NiSi [Pnma, no. 62], unsupported (001) film with a thickness of 1.11 nm, made, 16 atomic layers, both faces Si-terminated and cut 0.59 Å above the next Ni layer / RPBE on rescaled r²SCAN geometries (remark: not checked against measurements) / excess energy over the bulk crystal (0 K): 0.229 eV/atom / excess energy per nominal surface area (0 K): 1.66 J/m²
P-substituted SiGe (F-43m, 1.56% P occupancy on the Si site, 3.7×10²⁰ cm⁻³), ordered alloy, periodic array of neutral dopants, at the undoped r2SCAN lattice, no spin-orbit coupling / DFT (r2SCAN) (remark: not checked against measurements) / band velocity relative to the undoped band's (corrected for the array's band folding, at the Fermi surface): 0.96 / spectral weight kept by the unfolded band (at the Fermi surface): 84 % / share of the band on P (at the Fermi surface): 5.8 % / share of the band on the replaced atom before doping (at the Fermi surface): 0.7 %
SiMe3Cl adsorbed on Ru(0001), with a quarter layer of O in hcp hollows (2×2), coverage 0.99 per nm², reacted: split into SiC3H9 (on O) and Cl (on Ru), 1 Si-Cl bond opened / rev-vdW-DF2 (remark: not checked against measurements; other products may be lower) / reactive adsorption energy from the gas (negative if exothermic): -1.89 eV
an O vacancy near the interface of SiO2 on 4H-SiC(11-20), 0.6 Å into the amorphous SiO2 from interface 2, at a site bonded to 1 C + 1 Si / hybrid DFT (HSE06) (remark: one site in one model; shallow levels aren't counted) / stable charge with the Fermi level at the VBM of 4H-SiC: 1 e / stable charge with the Fermi level at the CBM of 4H-SiC: 0.00 e
substrate-free film of 6 cation layers cut parallel to (10-10) from a wurtzite-type ZnO crystal (P63mc), 2×1 cell, bare / one-shot HSE06 on r²SCAN+rVV10 orbitals and geometries (remark: not checked against measurements; the k-mesh can miss a band edge) / electron affinity (from the bulk band edge, mean of both faces): 4.74 eV
a-InGaZnO (In:Ga:Zn = 3:1:2), O atom (bonded to 3 In and 1 Zn; 2.92 Å from the defect) at interstitial H (charge +1; as a hydroxyl; nearest metals Zn at 2.3 Å, Zn at 2.3 Å, Zn at 2.5 Å, In at 2.6 Å and In at 2.7 Å) / DFT (r2SCAN) (remark: not checked against measurements; a learned potential made the glass; without the cell's charged background, about 0.2 eV higher per unit of positive charge; with the core hole its sign may differ) / initial-state O 1s binding-energy shift (relative to its element's mean in the defect-free film): 0.20 eV / initial-state O 1s binding-energy shift (relative to the same atom without the defect): -0.02 eV
trisilylamine adsorbed on Si(100)-(2×1), with one OH and one H on each dimer, and every OH on the same side of the row, coverage 0.85 per nm², intact / HSE06-D3//r²SCAN+rVV10 (remark: not checked against measurements) / adsorption energy (negative if bound): -0.72 eV
pseudomorphic Os on Pd(111) / DFT (PBEsol) (remark: the same calculation in r2SCAN+rVV10 missed its lab check on wetting) / energy per atom to add monolayer 1 from the unstrained bulk metal (negative if it wets): 1.03 eV / energy per atom to add monolayer 2 from the unstrained bulk metal: -0.29 eV / energy per atom to add monolayer 3 from the unstrained bulk metal: -0.01 eV / change in surface energy from the first monolayer, against the bulk metal: 2.53 J/m² / binding energy per atom of the first monolayer against free atoms (positive if bound): 8.43 eV / energy per atom to bury the first monolayer under the substrate's top layer: -0.62 eV
W_i within the layer of freestanding monolayer WS2 (2H phase) under a biaxial tensile strain of 2% / dielectric-dependent range-separated hybrid r²SCAN / most stable charge with Fermi level in mid gap: 0.00 e / highest stable charge: 1 e / lowest stable charge: 0.00 e
a-InGaZnO (In:Ga:Zn = 2:1:2), O atom (neighbours Ga at 1.87 Å (which has 4 O), Ga at 1.97 Å (4 O), Zn at 2.05 Å (6 O), Zn at 2.06 Å (4 O)), defect-free, quenched sample 3, 1 eV broadening, energy scale calibrated to ZnO's measured peak / LAK with a full core hole on r²SCAN geometries (remark: not checked against measurements; a learned potential made the glass) / peak cross-section of the O K-edge absorption (1st of 3 peaks): 1.71 Mb / peak cross-section of the O K-edge absorption (2nd of 3 peaks): 0.98 Mb / peak cross-section of the O K-edge absorption (3rd of 3 peaks): 0.40 Mb
Cu(110) without adsorbates, recoil ejection of Cu from the surface, kick 25° from the outward normal at a random open azimuth to the Cu atom, which has 7 Cu-Cu bonds to the surface and is outermost, 0.72 nm² cell at 0 K, one trajectory after a recoil of 6.516 eV / r²SCAN molecular dynamics / magnetic moment within the Cu's atomic spheres (at 130.84 fs): 0.20 μB / magnetic moment within the Cu's atomic spheres (at 167.59 fs): 0.26 μB
Ti(HI)(NH)I3 adsorbed on the N/Ti-terminated TiN(100) surface / optB88-vdW//rev-vdW-DF2 (remark: the same calculation in rev-vdW-DF2 missed its lab check) / formation energy (against Ti(s), HI(g), NH3(g) and H2(g)): -8.06 eV